Computed values

HfTiN (#31) (+1.2% biaxial strain in the (010) plane) was studied in DFT (PBEsol), where its density of states within about 0.2 eV of the Fermi level equals 0.476 states/eV per atom, its energy relative to the unstrained cell equals 2.780 meV/atom and its mean in-plane stress, positive in tension equals 2.885 GPa.